According to r2SCAN, a neutral Sr vacancy in Sr2Rh4CuSb3 (space group P-4m2) (30-atom cell) has a DOS within ~0.4 eV of EF of 0.623 states/eV per atom.